Compound	Symmetry	Case	Method	Remark	Result	lab value
Sr₂SnNbO₆	P4/mmm	-	GGA-PBEsol	-	near-Fermi-level density of states (DOS, window half-width ≈ 0.2 eV) 0.337 states/eV per atom	-
Ta₅WN₃	Cm	biaxially strained by -3% in the (100) plane	r²SCAN	-	near-Fermi-level density of states (DOS, window half-width ≈ 0.2 eV) 0.394 states/eV per atom; strain-induced change in total energy 44.94 meV/atom; mean in-plane stress σ∥ (positive = tensile) -18.89 GPa	-
TaMoSTe₃	P3m1	-	rev-vdW-DF2	-	near-Fermi-level density of states (DOS, window half-width ≈ 0.2 eV) 0.618 states/eV per atom	-
LaTi₃Si₄	Pm	(010) biaxial strain, ε∥ = -3.6%, ε⊥ = 0	LDA	-	near-Fermi-level density of states (DOS, window half-width ≈ 0.2 eV) 0.560 states/eV per atom; strain-induced change in total energy 42.12 meV/atom; mean in-plane stress σ∥ (positive = tensile) -11.80 GPa	-
Fe₂PtNi	C2/m	-	r²SCAN	-	near-Fermi-level density of states (DOS, window half-width ≈ 0.2 eV) 0.803 states/eV per atom; average Fermi velocity 3.388 10⁵ m/s; spin polarization near the Fermi level -61.28 %; largest on-site spin moment 3.076 Bohr magnetons	-
Fe₂Co₃Cu₃	P4mm	-	LDA	-	near-Fermi-level density of states (DOS, window half-width ≈ 0.2 eV) 0.844 states/eV per atom; spin polarization near the Fermi level -56.78 %; largest on-site spin moment 2.716 Bohr magnetons	-
CoFe	P6̄m2	applied [0001]–[112̄0] shear of +2.25%	GGA-PBE	not the ground state	near-Fermi-level density of states (DOS, window half-width ≈ 0.2 eV) 1.509 states/eV per atom; spin polarization near the Fermi level -68.75 %; largest on-site spin moment 2.433 Bohr magnetons; strain-induced change in total energy 0.355 meV/atom; shear component of the stress tensor 0.360 GPa	unstrained CoFe (Pm-3m): ordered moment = 2.9 μB (for Fe)
RuPdZn₂	Pmm2	(010) biaxial strain, ε∥ = +1%, ε⊥ = 0	GGA-PBE	-	near-Fermi-level density of states (DOS, window half-width ≈ 0.2 eV) 0.731 states/eV per atom; average Fermi velocity 3.555 10⁵ m/s	-
NbWO₄	I4̄m2	biaxially strained by +1.6% in the (001) plane	GGA-PBE	-	near-Fermi-level density of states (DOS, window half-width ≈ 0.2 eV) 0.269 states/eV per atom; strain-induced change in total energy 12.64 meV/atom; mean in-plane stress σ∥ (positive = tensile) 10.94 GPa	-
MnVC₂	P6̄m2	ε = -3% along [0001], all other strain components zero	GGA-PBE	-	near-Fermi-level density of states (DOS, window half-width ≈ 0.2 eV) 0.433 states/eV per atom; average Fermi velocity 2.415 10⁵ m/s	-
LiZnAuSn	F4̄3m	at 1.5 GPa	GGA-PBEsol	-	near-Fermi-level density of states (DOS, window half-width ≈ 0.2 eV) 0.230 states/eV per atom; average Fermi velocity 10.74 10⁵ m/s	-
ZrTi₂VSi₄	Pmmm	applied [100]–[010] shear of +4.5%	r²SCAN	-	near-Fermi-level density of states (DOS, window half-width ≈ 0.2 eV) 0.508 states/eV per atom	-
L12 LaSn3	Pm-3m	-	GGA-PBE	doubtful	near-Fermi-level density of states (DOS, window half-width ≈ 0.2 eV) 0.609 states/eV per atom	-
ZnLiAl	P4mm	in the ZnGaAl lattice	r²SCAN	-	near-Fermi-level density of states (DOS, window half-width ≈ 0.2 eV) 0.343 states/eV per atom; average Fermi velocity 9.619 10⁵ m/s	-
InNaO	P4/mmm	-	GGA-PBEsol	-	near-Fermi-level density of states (DOS, window half-width ≈ 0.2 eV) 0.217 states/eV per atom; average Fermi velocity 5.916 10⁵ m/s	-
PdAu2Al2Sb	P-4m2	-	LDA	-	near-Fermi-level density of states (DOS, window half-width ≈ 0.2 eV) 0.312 states/eV per atom	-